Computed values

DFT (LDA) predicts that Nb$_2$SO$_3$ (Pm, monoclinic) (remark: doubtful: it includes the strain energy of another functional's geometry) has a formation energy from the elements of -2.37 eV per atom.
rSCAN predicts that the magnesium tin oxide MgSn$_2$O$_5$ (Cmcm, orthorhombic) (remark: doubtful: it includes the strain energy of another functional's geometry) has a formation energy from the elements of -2.15 eV per atom.
optB86b-vdW predicts that the magnesium platinum oxide MgPtO$_3$ (R3c, rhombohedral) has a formation energy from the elements of -1.61 eV per atom.
DFT-PBEsol gives intermetallic La$_2$NiSn$_3$ (Pmm2, orthorhombic) a formation energy from the elements of -0.66 eV per atom.
optB88-vdW predicts that HfZrSe$_2$Te$_2$ (Pm, monoclinic) has a formation energy from the elements of -1.23 eV per atom.
BEEF-vdW predicts that InHCl$_2$ (R-3m, rhombohedral) has a formation energy from the elements of -0.72 eV per atom.
DFT-r2SCAN predicts that Sn$_2$BO$_3$Br (P321, trigonal) has a formation energy from the elements of -1.74 eV per atom.
DFT-PBEsol gives MgNi₂AuN (P4/mmm, no. 123) a formation energy from the elements of -0.26 eV per atom.
DFT (LDA) gives Sn3BiSbSe6 (P312) a formation energy from the elements of -0.25 eV per atom.
DFT-HSE06 predicts that HfZr$_2$Ti$_3$Nb$_3$Pd$_3$ (Cmm2, orthorhombic) has a formation energy from the elements of -0.35 eV per atom.
PET-OMAD-S (machine-learned potential) gives the cesium lithium telluride CsLiTe (P4/nmm, tetragonal) a formation energy from the elements of -1.09 eV per atom.
PET-MAD-S 1.6 (machine-learned potential) predicts that In$_2$Al$_5$As$_4$P$_3$ (R3m, rhombohedral) has a formation energy from the elements of -0.55 eV per atom.
MS1 predicts that the titanium niobium carbide TiNb$_2$C$_2$ (Immm, orthorhombic) has a formation energy from the elements of -0.63 eV per atom.
RPA@PBEsol gives CrC4 (P4/mnc) (remark: doubtful: it includes the strain energy of another functional's geometry) a formation energy from the elements of 0.97 eV per atom.
DFT-r2SCAN gives intermetallic Cr$_2$Mn$_3$Al (P4/mmm, tetragonal) a formation energy from the elements of 0.12 eV per atom.
SCAN gives PbGe$_4$C (P3m1, trigonal) a formation energy from the elements of 0.52 eV per atom.
optPBE-vdW predicts that the barium lead sulfide BaPb$_2$S$_3$ (Immm, orthorhombic) (remark: doubtful: it includes the strain energy of another functional's geometry) has a formation energy from the elements of -1.24 eV per atom.
PET-MAD-S 1.6 (machine-learned potential) gives the zirconium tantalum aluminum carbide ZrTaAlC (P-3m1, trigonal) a formation energy from the elements of -0.66 eV per atom.
PET-MAD-S 1.6 (machine-learned potential) gives the mercury zinc sulfide Hg$_3$Zn$_2$S$_5$ (R3m, rhombohedral) a formation energy from the elements of -0.51 eV per atom.
DFT-HSE06 gives Ti6InGa (P-6m2) a formation energy from the elements of -0.23 eV per atom.
DFT-PBEsol gives intermetallic Sr$_2$YLaIr (P4/mmm, tetragonal) a formation energy from the elements of 0.04 eV per atom.
vdW-DF3-opt2 gives NaAgSeTe$_2$ (C2/c, monoclinic) (remark: doubtful: it includes the strain energy of another functional's geometry) a formation energy from the elements of -0.23 eV per atom.
DFT-HSE06 predicts that the tantalum tungsten boride TaWB (Cmcm, orthorhombic) has a formation energy from the elements of -0.63 eV per atom.
DFT-HSE06 predicts that the lithium strontium calcium antimonide Li$_2$SrCaSb$_2$ (P-3m1, trigonal) has a formation energy from the elements of -1.06 eV per atom.